First-principles data

Crystal, Symmetry, System, Method, Remark, Result
bare Ta(110) substrate, -, "ordered monolayer of the phosphonic acid C8H19O3P (R-PO(OH)2 → RPO3* + H2, R = octyl), Γ = 4.35 molecules nm⁻², 1/cell", optB88-vdW on rev-vdW-DF2 geometries, not checked against measurements, "reaction energy per molecule (from the uncoated surface and the gas, negative if favourable) -4.83 eV"
diamond cubic Si, Fd-3m, "Pt on Si's site next to interstitial Li, charge -1, spin 1, about Cs symmetry, nucleus: Si with 4 Si at 2.35 to 2.37 Å, 3.7 Å from the atom with the most spin, mean of 2 alike", r²SCAN on HSE06 geometries, the ground state is unsure; sensitive to the k-mesh, net spin on the atom (in its Voronoi cell) 0.041 electrons
α-cristobalite SiO2(101) with 4.9 single silanols per nm², -, "band of the O-H stretch of weakly hydrogen-bonded OH bonded to Si (the higher in wavenumber of 2 such; 2 modes per cell) at the reacting site before the step O-SiMe3* + MoO2Cl2 → O-MoO2Cl* + SiMe3Cl (earlier: SiMe3(NMe2) binds at O-H and loses NMe2 as HNMe2), 1.6 nm² cell", r²SCAN+rVV10, such values missed their lab check in r2SCAN+rVV10; rough for a hydrogen-bonded group, anharmonic wavenumber (Morse estimate) 3556 cm-1
"aminated monoclinic HfO2(001), with 3.8 bridging NH2 and 3.8 bridging OH per nm²", -, "surface Hf atom (bonded to 6 O, and to O of the adsorbate; 1.6 Å below the adsorbate-free surface's top heavy atom) beside reacted H2O (split into OH (on Hf) and H (on N)), coverage 0.95 per nm²", r²SCAN+rVV10, "the surface is metastable, as it has a lower form; other products may be lower", shortest bond length Hf-O 2.04 Å; longest bond length Hf-O 2.27 Å; bond length Hf-O (to the adsorbate) 2.21 Å
aqueous reaction HOCl + H16O2Si10 (SMILES O[Si]1(O)[SiH]2[SiH2][SiH]3[SiH2][SiH]([SiH2]2)[SiH2][SiH]1[SiH2]3) → HCl + H16O3Si10 (SMILES O[Si]1(O)O[SiH]2[SiH2][SiH]3[SiH2][SiH]([SiH2]2)[SiH2][SiH]1[SiH2]3), -, "purely implicit solvation in pure water, undissociated molecules at 1 M", r²SCAN-D4/SMD//B3LYP-D4, checked against only a few measurements, Gibbs energy of reaction at 25 °C -426.0 kJ/mol
solid In3(C2H6Sb)3(Me)6 (C2H6Sb has SMILES [CH3][Sb-][CH3]), -, "P21/c phase, molecular solid, 4 formula units in each primitive cell", r²SCAN-D4//rev-vdW-DF2, "the same calculation in rev-vdW-DF2 missed its lab check on differences between like compounds; melting and decomposition are ignored; this method overstates metal-organics' vapor pressures, on average over tenfold; a very soft mode may overstate the entropy and pressure", log10 of the vapor pressure in Pa (25 °C) -1.8; log10 of the vapor pressure in Pa (50 °C) 0.1
cubic OsAl intermetallic, "Pm-3m, #221", "freestanding 0.45 nm thick membrane with (100) surface orientation, made, 3 atomic layers, symmetric Al termination", PBEsol on rescaled r²SCAN geometries, the relaxation wasn't fully converged, density of states at the Fermi level 0.470 states/(eV atom)
second transition state in the aqueous cleavage of the Si-O bond of SiF3-OGa(OH)2(H2O) (a cluster model of a silicate of Ga) by F⁻, -, "3 further explicit waters, etchant at 1 mol/L, associative path; at this point: H transfer", ωB97M-V/SMD//B3LYP-D4, -, Si-O Wiberg bond order (bond to the leaving group) 0.66; intrinsic atomic orbital charge on the central Si 2.06 e; intrinsic atomic orbital charge on the leaving O -0.91 e
Re, P63/mmc, V on Re's site at the I2 stacking fault on (0001), r2SCAN meta-GGA, this method missed its lab check, change in the fault energy per 1% of sites (estimated for a dilute random solution) -25.0 mJ/m²
Si3N4/Al0.25Ga0.75N (polar faces), -, "Si dangling bond (backed by three N) (charge 0; spin moment 1 μB; 5.1 Å into the amorphous Si3N4 from the interface at the N face (000-1) of Al0.25Ga0.75N; nearest its centre are Si at 0.0 Å, N at 1.7 Å and N at 1.7 Å) in a stack", PBEsol on HSE06 geometries, atoms' shifts narrowly missed their lab check; one small model of the interface, initial-state Si 2p binding-energy shift caused by the defect (one atom 3.0 Å from the defect's centre) 0.03 eV; initial-state N 1s binding-energy shift caused by the defect (mean over 2 atoms 3.0 Å from the defect's centre) 0.02 eV; initial-state Si 2p binding-energy shift caused by the defect (mean over 2 atoms 3.1 Å from the defect's centre) -0.01 eV; initial-state N 1s binding-energy shift caused by the defect (one atom 3.4 Å from the defect's centre) 0.03 eV; initial-state N 1s binding-energy shift caused by the defect (one atom 3.5 Å from the defect's centre) -0.01 eV; initial-state Si 2p binding-energy shift caused by the defect (one atom 3.6 Å from the defect's centre) -0.01 eV
CO adsorbed on GaN(10-10) with one NH2 on each top Ga and one H on each top N, -, "adsorbed without dissociation, 1.01/nm²", RPBE-D3//r²SCAN+rVV10, "not checked against measurements; at best metastable, as a reacted form is lower in r2SCAN+rVV10", adsorption energy (negative if bound) -0.20 eV
amorphous InGaZnO_x (In/Ga/Zn molar ratio 2/1/3), -, "H atom (neighbours In at 1.92 Å (which has 5 O), In at 1.96 Å (4 O); nearest O at 2.67 and 2.75 Å) at interstitial H (charge -1; as H on metal; nearest metals In at 1.9 Å, In at 2.0 Å, In at 3.0 Å, Zn at 3.5 Å and Zn at 3.6 Å)", LAK on r²SCAN geometries, "such values missed their lab check, which had only other elements; a learned potential made the glass; usually not the lowest form at this charge; includes a lasting rearrangement of the glass", quadrupole coupling C_Q of ²H 0.066 MHz; field-gradient asymmetry η 0.04
a shorted capacitor of polar (Pca21) Hf0.5Zr0.5O2 (111) between Rh(111) electrodes, -, "6 cation planes thick, ordered alloy, fcc Rh strained to fit the film, abrupt single-domain model, polarization counted from cubic fluorite, with 1/2 O added and 1/2 H added for each outermost cation at its top interface, polarized away from the top interface", RPBE on r²SCAN+rVV10 geometries, not checked against measurements, shift of the top interface's electron barrier from the stoichiometric interface's 0.20 eV
the reaction Ni(CH2CHCH2)(Cp)* → Ni(CH2CHCH)(Cp)* + H* on Ni/Si-terminated NiSi(111) precovered with 2.6 H per nm², -, 1.16 nm² cell, rev-vdW-DF2, "this method missed its lab check on clean surfaces' barriers; the surface itself rearranges; the layer rearranges into a higher form than its reference, and a lower one may exist", "energy of the transition state relative to the gas-phase reactant -0.10 eV; energy of the transition state less that on the clean surface, both relative to the gas 0.58 eV"
Al2O3/Al0.25Ga0.75N(0001) interface, -, N atom (bonded to 3 Ga at 1.86 to 1.88 Å; 0.0 Å from the defect's centre; 1.0 Å into the Al0.25Ga0.75N from the interface at the N face (000-1) of Al0.25Ga0.75N) at an N dangling bond (backed by three Ga) (charge -1; 1.0 Å into the Al0.25Ga0.75N from the interface at the N face (000-1) of Al0.25Ga0.75N) in a stack, r²SCAN ΔSCF on HSE06 geometries, atoms' shifts narrowly missed their lab check; one small model of the interface; the glass has partly ordered, core-level N 1s binding-energy shift (relative to the mean line inside the Al0.25Ga0.75N without the defect) -1.53 eV
five-coordinate site of α-AlF3(01-12), -, "ligand transfer F* + AlCl(CH3)2 → Cl* + AlF(CH3)2, which hands Cl to a top Al atom (originally bonded to 5 F; already with 1 Cl in place of as many F), A = 1.92 nm² per surface cell", HSE06-D3(BJ)//r²SCAN+rVV10, not checked against measurements; other bonds change too; the ligand ends on another atom, reaction energy (from the separated reactants to the separated products) 0.30 eV